First-principles data

r²SCAN+rVV10 run on B1 titanium carbide finished: ΔE_f = -1.01 eV per atom [experimental value: formation enthalpy -43.9 kcal/mol (cubic face-centered)]
HSE run on CaZnPb (P63/mmc, #194) finished: calculated band gap = 0.00 eV
HSE06 with spin-orbit coupling run on Cu2PtCl6 (R-3) finished: minimum direct gap minus fundamental gap from HSE06 with spin-orbit coupling = 0.18 eV, E_g(HSE06) − E_g(HSE06+SOC) = 0.02 eV
GGA-PBE run on La4Y2O9 (C2/m, #12) finished: magnetic moment per atom = 0.00 Bohr magnetons per atom
r²SCAN+rVV10 run on Mn2Be4C3 (P-3m1, #164) finished: cell volume per atom = 8.3 Å³/atom
r²SCAN+rVV10 run on calcium uranate (R-3m, #166) finished: magnetic moment per atom = 0.00 Bohr magnetons per atom
HSE run on alpha-CaAlF5 (C2/c) finished: ΔE_f = -3.89 eV per atom
GGA-PBE run on RbWF7 (R3m) finished: cell volume per atom = 30.8 Å³/atom
r²SCAN run on CdBeSiO4 (I-4) finished: calculated E_g (direct) = 4.11 eV
Boltzmann equation in PET-MAD, on a structure that the potential relaxed and DFT didn't run on Cs2BeSiO4 (Cmc21), temperature: 300 finished: off-diagonal share of the lattice thermal conductivity at 300 K in an MLIP-based BTE calculation = 8 %, four-phonon scattering fraction for heat-carrying phonons at 300 K (BTE, MLIP) = 9 %, cutoff MFP giving half of the total lattice thermal conductivity at 300 K by the BTE with a machine-learned force field = 5.0 nm
r²SCAN+U run on MnCrGeO6 (C2/m, #12) finished: cell volume per atom = 9.3 Å³/atom
r²SCAN+rVV10 run on Hf6B3Te4 (R-3m) finished: cell volume per atom = 20.0 Å³/atom
HSE06+D3 run on AlSeI (Pca21, #29) finished: magnetic moment per atom = 0.00 Bohr magnetons per atom
r²SCAN run on Sm4Mg13Ni4Cd3 (Amm2, #38) finished: mass density = 4.82 g cm⁻³, signed distance to the hull of all other phases (positive above) = 33 meV/atom, Fermi-level density of states = 0.55 per eV per atom
r²SCAN run on HfZr3C3N (R3m) finished: mass density = 8.21 g cm⁻³, cohesive energy = 7.68 eV per atom, Fermi-level density of states = 0.14 per eV per atom
r²SCAN run on Zr6Ta3Mo2C9 (I4/mmm, #139) finished: mass density = 9.04 g cm⁻³, signed distance to the hull of all other phases (positive above) = 24 meV/atom, cohesive energy = 7.71 eV per atom, Fermi-level density of states = 0.21 per eV per atom
GGA-PBE run on ScRe2O6 (P21/c, #14) finished: mass density = 8.32 g cm⁻³, signed distance to the hull of all other phases (positive above) = 19 meV/atom, cohesive energy = 6.36 eV per atom, Fermi-level density of states = 0.35 per eV per atom
r²SCAN run on YNiB2 (Cmcm) finished: B_0 = 175 GPa
r²SCAN run on Mn2Cu2SbP (P4mm, #99) finished: cell volume per atom = 17.1 Å³/atom
r²SCAN run on Li5Cu10Al2Si3 (C2/m, #12) finished: ΔE_f = -0.21 eV per atom
GGA-PBE run on ScNi (Pnma, #62) finished: magnetic moment per atom = 0.00 Bohr magnetons per atom
r²SCAN run on lead metaniobate (Amm2, #38) finished: magnetic moment per atom = 0.00 Bohr magnetons per atom
r²SCAN run on NaPd2H2 (P-3m1) finished: H s component of N(E_F) = 0.041 per eV per atom of any kind
r²SCAN+rVV10 run on Sn3Ir2Te3 (R-3) finished: magnetic moment per atom = 0.00 Bohr magnetons per atom